Calculated properties

Crystal; Space group; Case; experimental value; Functional; Remark; Conduction-band effective mass [m₀]
GeSi2N4; Cc; -1% isotropic strain within the (001) plane; -; PBEsol+D3(BJ); -; 0.83
LaYO3; P3m1; -; -; PW91+U; -; 1.04
Na3V6N11; P4bm; uniaxial [100] strain of -2%; -; PBEsol; -; 1.53
BaAl2HfO6; P4/mmm; at 2.5 GPa; -; r2SCAN; -; 0.57
SrCaHf2O6; P4/mmm; -; -; PBEsol; -; 0.48
Sr2LaTaO6; Pmm2; -; -; WC; -; 0.50
wurtzite BP; -; +0.5% isotropic strain within the (0001) plane; unstrained BP (zincblende, F-43m): electron mass = 0.67 m_e (300 K); RPBE; -; 0.35
In5AlP6; Cm; uniaxial [001] strain of +1.5%; -; RPBE; -; 0.09
α-cristobalite SiO2; P43212; -; SiO2 (amorphous): electron mass = 0.5 m_e (film, tunnelling effective mass, thermally grown thin oxide, Fowler-Nordheim tunnelling); LDA; -; 0.53
Pb3HfZrTiO9; P3m1; -; -; revPBE; doubtful; 0.44
In3B4N7; Cm; at 2 GPa; -; rVV10; -; 0.49
ordered AlP0.75As0.25; Amm2; -; -; RPBE+D3; -; 0.31